With r²SCAN+rVV10 on rescaled PBEsol geometries, we obtain for cleavage fracture on a (0001) plane decorated with Hf_Co substitutional defects in Co (space group P63/mmc, No. 194) (Hf coverage 4.78 atoms nm⁻² or 1 per 4 primitive 1×1 cells, no net cell charge, cleavage through a 1.98 Å interlayer gap) (remark: not checked against measurements) a change in the rigid work of separation per Hf atom (from the pure crystal's) of -0.20 eV, a peak traction (in rigid separation, estimated at PBEsol's peak opening) of 34.0 GPa and a relative change in the peak traction (from the pure crystal's, estimated at PBEsol's peak opening) of -7.8 %.